Calculations on Co2NiRuSi8 in P2/m, monoclinic (-1.2% equibiaxial strain in (100)) with DFT-PBEsol yield a DOS within ~0.4 eV of E_F of 0.358 states/eV per atom.
With rev-vdW-DF2, we obtain for As2Cl2CrV in P-6m2, hexagonal (+1% axial strain along [11-20] at fixed cross-section) (remark: doubtful) a DOS within ~0.4 eV of E_F of 0.564 states/eV per atom, a largest local magnetic moment (spin contribution) of 0.710 Bohr magnetons and an energy difference ΔE with respect to the unstrained lattice of -3.955 meV atom⁻¹.
Calculations on Mo2N4TaW in Pmm2, orthorhombic with DFT (r2SCAN) yield a DOS within ~0.4 eV of E_F of 0.451 states/eV per atom.
Calculations on AlHf in Imma, orthorhombic with DFT-PBE yield a DOS within ~0.4 eV of E_F of 0.493 states/eV per atom.
With DFT-PBEsol, we obtain for chromite (Cr2FeO4) (+1% equibiaxial strain in (001)) (remark: doubtful) a DOS within ~0.4 eV of E_F of 0.451 states/eV per atom and an electron spin polarization in an energy window around E_F of 87.11 %.
With DFT-PBEsol, we obtain for As3Ga2In4Sb3 in Amm2, orthorhombic (P = 3 GPa) a DOS within ~0.4 eV of E_F of 0.307 states/eV per atom.
Calculations on C5Ti8 in R-3m, rhombohedral with DFT (LDA) yield a DOS within ~0.4 eV of E_F of 0.518 states/eV per atom.
With DFT-PBE, we obtain for N3Nb2Zr in P-3m1, trigonal a DOS within ~0.4 eV of E_F of 0.297 states/eV per atom.